Calculated properties

| Crystal | System | Theory | Remark | Result |
|---|---|---|---|---|
| pristine GaN (10-10) facet | surface Ga atom (bonded to 4 N, and to Al of the adsorbate; 1.1 Å below the adsorbate-free surface's top heavy atom) beside reacted AlMe2(OiPr) (split into C4H10AlO (on Ga and N) and CH3 (on Ga)), 1.01 nm⁻² coverage | PBEsol ΔSCF on r2SCAN+rVV10 geometries | its lab check passed, but had no case like this; other products may be lower | core-level Ga 2p3/2 binding-energy shift (relative to the substrate's own line) 0.17 eV |
| hydroxylated (010) face of beta-Ga2O3 bearing 5.8 terminal and 5.8 bridging OH groups per square nanometer | surface Ga atom (bonded to 5 O, and to Br of the adsorbate; 1.7 Å below the adsorbate-free surface's top heavy atom) beside reacted HBr (split into Br (on Ga) and H (on O)), 0.73 nm⁻² coverage | r2SCAN ΔSCF on r2SCAN+rVV10 geometries | its lab check passed, but had no case like this; other products may be lower | core-level Ga 2p3/2 binding-energy shift (relative to the substrate's own line) 0.01 eV; initial-state part of the Ga 2p3/2 shift (relative to the substrate's own line) -0.04 eV; final-state (screening) part of the Ga 2p3/2 shift (relative to the substrate's own line) 0.05 eV |
| pristine GaAs (110) facet | surface Ga atom (bonded to 3 As, and to N of the adsorbate; 0.2 Å below the adsorbate-free surface's top heavy atom) beside intact adsorbed SiMe2(NMe2)2, 0.74 nm⁻² coverage | PBEsol ΔSCF on r2SCAN+rVV10 geometries | its lab check passed, but had no case like this | core-level Ga 2p3/2 binding-energy shift (relative to the substrate's own line) 0.08 eV |